First-principles data

At the HSEsol level, the (11-20) face of NaYF4 [R-3m] (7.7 Å thin film) shows a CBM depth below vacuum of 1.06 eV. At the r2SCAN level, a two-dimensional structure of GeSb2Te4 (remark: doubtful) shows a CBM depth below vacuum of 4.15 eV. According to r2SCAN, the (111) face of antifluorite Li2Se (17.2 Å thin film) has a CBM depth below vacuum of 1.08 eV. According to LDA, the (010) surface of AgTlTe [Pnma] (7.3 Å film) has a CBM depth below vacuum of 4.00 eV. At the LDA level, a sheet of Hf2TiSnS8 [Pm] (1 layer) shows a CBM depth below vacuum of 5.98 eV. At the LDA level, the (001) surface of gamma-SnF2 [P41212] (10.2 Å film) shows a CBM depth below vacuum of 2.94 eV. At the HSE06@PBE level, the (100) face of tetragonal LaOCl (4.1 Å thin film) (remark: doubtful) shows a CBM depth below vacuum of 1.05 eV. According to PBEsol, the (10-10) face of hexagonal CdTe (15.9 Å thin film) has a CBM depth below vacuum of 4.15 eV. When CdTe (F-43m) is measured, the electron affinity is 4.2 eV. According to HSE06, the (001) face of anatase HfO2 [I41/amd] (5.3 Å thin film) has a CBM depth below vacuum of 1.78 eV. Experimentally, HfO2 (phase not stated) has an electron affinity of 2.7 eV. According to PBEsol, a (110) film of BaTe (about 10 Å thick, with Ca for the outermost Ba) has a CBM depth below vacuum of 3.15 eV. According to HSE06@PBE, a sheet of WMoSe4 has a CBM depth below vacuum of 3.27 eV. At the r2SCAN+rVV10 level, the (11-20) face of Ga2AlN3 [P3m1] (6.4 Å thin film) shows a CBM depth below vacuum of 3.90 eV.